{"compound": "a-InGaZnO4 at a low density of 5.24 g/cm³", "system": "O atom (bonded to 2 Ga and 1 Zn at 1.82 to 1.97 Å), defect-free, quenched sample 2", "method": "LAK on r²SCAN geometries", "remark": "such values missed their lab check; a learned potential made the glass", "C_Q (e²qQ/h) of ¹⁷O [MHz]": 4.08}